compound	space group	system	theory	remark	result
diamond-cubic C	-	Mn_i migration, q=0, unpaired electrons: 1	RPA+ on HSE06's orbitals	If the spin changes on the way, to 3 unpaired electrons, the barrier in r2SCAN could be as low as 1.38 eV; If the spin changes on the way, to 3 unpaired electrons, the barrier in HSE06 could be as low as 0.82 eV	migration energy barrier for 3D percolation 1.80 eV
β-Si3N4	-	C-on-Si substitution adjacent to a Ge-on-Si substitution	HSE06 hybrid DFT	the host may rearrange around C_Si–Ge_Si(-4); some electrons of C_Si–Ge_Si(-4) may be the host's own; C_Si–Ge_Si(-4) may not be converged	E_bind for C_Si²⁻ + Ge_Si²⁻ ⇌ (C_Si-Ge_Si)⁴⁻ (isolated defects minus complex) -0.40 eV
WAg2Se4	#121	-	r2SCAN+rVV10	-	area-normalized exfoliation energy 19.5 meV/Å²; exfoliation energy per atom 100 meV/atom; monolayer ionization potential 5.31 eV
AlYGe (001) surface	#63	terminated by YGe over Al	r2SCAN meta-GGA	-	work function Φ 3.61 eV
Mg3(PO4)2·8H2O	#12	-	r2SCAN+rVV10	-	area-normalized exfoliation energy 38.5 meV/Å²; exfoliation energy per atom 46 meV/atom; interlayer binding energy without relaxation of the isolated layer 61.2 meV/Å²; monolayer ionization potential 6.61 eV
chalcopyrite AlAgS2	-	N-on-S substitution	r2SCAN with HSE06 band edges	further charges may be stable	unpaired-electron count n_unp at a net charge of 0 1; unpaired-electron count n_unp at a net charge of -1 0.00
rutile GeO2	#136	missing Ge atom	HSE06 hybrid DFT	-	charge-state transition level (+/0) referenced to the VBM 0.89 eV; charge-state transition level (+/0) under the CBM 2.87 eV; charge-state transition level (0/3-) referenced to the VBM 1.93 eV; charge-state transition level (0/3-) under the CBM 1.82 eV; charge-state transition level (3-/4-) referenced to the VBM 2.05 eV; charge-state transition level (3-/4-) under the CBM 1.70 eV
hexagonal GaN	-	Cd-on-Ga substitution adjacent to a F-on-N substitution	r2SCAN meta-GGA	-	charge-state transition level (+/-) referenced to the VBM 2.47 eV
HfO2	#29	missing Hf atom adjacent to H at an interstitial site	HSE06 hybrid DFT	the host may rearrange around v_Hf–H_i(+1)	μ_spin(q = +1) 0 μ_B
TiTl2F6 (10-10) surface	#164	terminated by Tl over F	r2SCAN meta-GGA	-	isotropic surface stress f (tensile positive) 0.4 N/m
AlMgLa3S7	#173	N-on-S substitution, Wyckoff position 2b at (1/3, 2/3, 0.78), growth conditions that minimize the defect formation energy	r2SCAN with HSE06 band edges	further charges may be stable	formation energy at the VBM for charge state +1 3.99 eV; formation energy at the VBM for charge state 0 3.38 eV; formation energy at the VBM for charge state -1 3.79 eV
AlAgTeSe (010) surface	#9	terminated by AlSe over AgTe	r2SCAN+rVV10	-	change in distance of the outermost Al atoms from the slab midplane on relaxation -0.66 Å; change in distance of the outermost Se atoms from the slab midplane on relaxation 0.37 Å
quartz-type GaAsO4	-	Er-on-Ga substitution, in the growth regime where the defect forms most readily	r2SCAN with HSE06 band edges	-	formation energy at the VBM for charge state +1 0.46 eV; formation energy at the VBM for charge state 0 1.74 eV
ordered CoGa0.25Al0.75 (011) surface	#47	terminated by CoAl over CoAl and CoGa and, on the other side, terminated by CoAl over CoGa	r2SCAN meta-GGA	-	mean surface excess energy per unit area 2.68 J m⁻²; average of the principal surface stresses (mean of both faces, tension positive) 2.9 N/m
beta-VAgO3	#8	Ti-on-vanadium substitution, on the 2a site, fractional coordinates 0.42, 0, 0.64	HSE06 hybrid DFT	-	charge-state transition level (+/0) referenced to the VBM 0.23 eV; charge-state transition level (+/0) under the CBM 2.63 eV; charge-state transition level (0/-) referenced to the VBM 0.71 eV; charge-state transition level (0/-) under the CBM 2.14 eV
MgCd2Se2S	Cmc21	(110) surface, ending in CdSe over CdSe, from the bulk band edges	r2SCAN+rVV10	-	ionization potential (IP) 6.36 eV
Sr2Cu2S3	C2/m	(310) surface, ending in Cu over Sr	r2SCAN meta-GGA	-	isotropic surface stress f (tensile positive) 0.1 N/m
CoZr4P (001) surface	#124	terminated by half a layer of CoP over 4 Zr	r2SCAN meta-GGA	-	surface energy per unit area 1.79 J m⁻²
Ag2ZrBr6	R-3	-	r2SCAN+rVV10	-	layer thickness d (between outermost atomic centres) 3.15 Å; relaxation strain of the exfoliated layer 0.0 %; centre-to-centre layer separation in the crystal 6.18 Å; shortest distance between atoms in adjacent layers 3.82 Å
monoclinic ZrO2	-	Hf-on-Zr substitution adjacent to a Ta-on-Zr substitution	HSE06 hybrid DFT	shallow levels aren't counted	maximum stable charge 1 e; lower limit of the stable charge-state range 0 e
double perovskite Ba2ScTaO6	Fm-3m	neutral O vacancy, O-rich	r2SCAN meta-GGA	-	energy of formation 6.98 eV
Sr2TmReO6	Fm-3m	(311) surface, ending in SrO (out of SrO2) over O and, on the other side, ending in O (out of SrO2) over Re	r2SCAN meta-GGA	-	mean surface excess energy per unit area 1.29 J m⁻²; average of the principal surface stresses (mean of both faces, tension positive) 0.9 N/m
FeSbS	P21/c	(001) surface, ending in Sb over S, from the bulk band edges	r2SCAN meta-GGA	-	ionization potential (IP) 4.82 eV
MgSrGe	#62	H at an interstitial site	r2SCAN with HSE06 band edges	-	charge-state transition level (0/-) referenced to the VBM 0.01 eV; charge-state transition level (0/-) under the CBM 0.38 eV
ordered In1.5Ga0.5O3	#148	Mg-on-Ga substitution, on the 3a site, fractional coordinates 0, 0, 0	r2SCAN with HSE06 band edges	-	ZPL energy for electron capture by the 0 charge state 2.25 eV; d_FC (electron capture, initial charge state 0) 0.78 eV; average phonon energy ⟨ħω⟩ for electron trapping at a defect of charge 0 51 meV; S (Huang–Rhys, lower bound) for e⁻ capture at q = 0 15.3; classical electron capture barrier for charge state 0 0.69 eV; luminescence peak if a centre of charge 0 captures an electron radiatively 1.47 eV
Cu2HgSnTe3S	I-42m	random alloy	r2SCAN+rVV10	-	ΔH_f -0.20 eV/atom
orthorhombic YFeO3	Pnma	(001) surface, ending in O over 2 O and Y	r2SCAN+U	-	magnetization integrated within the sphere around each topmost Fe atom 3.78 μ_B
Hg2GeSiP4 (110) surface	#82	terminated by P over HgGe, from the bulk band edges	HSE06 hybrid DFT	-	conduction band minimum below the vacuum level 4.01 eV
NiFeP6 (001) surface	#12	terminated by P over 2 P and, on the other side, terminated by 2 P over Ni2P2	r2SCAN meta-GGA	-	mean surface excess energy per unit area 1.55 J m⁻²; average of the principal surface stresses (mean of both faces, tension positive) -0.5 N/m
Ti3SiC (130) surface	#63	terminated by Si over Ti	r2SCAN meta-GGA	-	surface energy per unit area 2.04 J m⁻²
PdYSi (010) surface	#59	terminated by half a layer of Y over Pd, Si, Pd, Si, 2 Y, Si, Pd, Si, Pd and 2 Y	r2SCAN meta-GGA	-	surface energy per unit area 1.56 J m⁻²
PdTa2S6	#12	H at an interstitial site, in the growth regime where the defect forms most readily	r2SCAN+rVV10 with HSE06 band edges	-	formation energy at the VBM for charge state +1 0.62 eV; formation energy at the VBM for charge state 0 0.91 eV; formation energy at the VBM for charge state -1 1.95 eV